{"formula": "VMn2Si", "sg": "P4/mmm", "xc": "PBEsol+SOC", "total magnetic moment per atom [μB per atom]": 0.20}
{"formula": "Co₅Fe₅NiPt", "sg": "Imm2, no. 44", "xc": "DFT-PBEsol", "total magnetic moment per atom [μB per atom]": 1.94}
{"formula": "MnSe", "sg": "P-3m1", "case": "+1% biaxial strain in the (0001) plane", "xc": "rev-vdW-DF2", "total magnetic moment per atom [μB per atom]": 0.00}
{"formula": "CoFe₂Mn", "sg": "P4/mmm, no. 123", "case": "-0.75% [001] uniaxial strain", "xc": "rSCAN", "total magnetic moment per atom [μB per atom]": 1.97}
{"formula": "Cr₄S₈Sn", "sg": "F4̄3m, no. 216", "case": "AFM ↑↑↓↓", "xc": "HSEsol", "total magnetic moment per atom [μB per atom]": 0.00}
{"formula": "Mo₂FeB₂ (molybdenum iron boride)", "sg": "P4/mbm, no. 127", "case": "ε_biax = +2.4% in the (110) plane", "xc": "DFT-PBEsol", "total magnetic moment per atom [μB per atom]": 0.37}
{"formula": "FSSm", "sg": "P4/nmm, no. 129", "case": "under 8 GPa", "xc": "r²SCAN+SOC", "total magnetic moment per atom [μB per atom]": 1.66}
{"formula": "Cu3Au-type Ni₃Pt", "case": "ε_biax = +1% in the (111) plane", "measured": "unstrained Ni3Pt (Cu3Au type (L1_2), ordered, Pm-3m): saturation moment per atom = 0.38 μB (annealed, ordered; extrapolated to 0 K)", "xc": "DFT (LDA)", "total magnetic moment per atom [μB per atom]": 0.56}
{"formula": "Cs₂MnF₄ (cesium tetrafluoromanganate(II))", "sg": "I4/mmm, no. 139", "xc": "vdW-DF", "total magnetic moment per atom [μB per atom]": 0.71}
{"formula": "CrPd8", "sg": "I4/mmm", "case": "spins alternating (101) planes", "xc": "hybrid DFT (HSE06)", "total magnetic moment per atom [μB per atom]": 0.23}
{"formula": "CoPt₇", "sg": "Fm3̄m, no. 225", "xc": "DFT (r2SCAN)", "total magnetic moment per atom [μB per atom]": 0.58}
{"formula": "CuFePd₂", "sg": "I4/mmm, no. 139", "case": "AFM ↑↓↑↓", "xc": "hybrid DFT (HSE06)", "total magnetic moment per atom [μB per atom]": 0.00}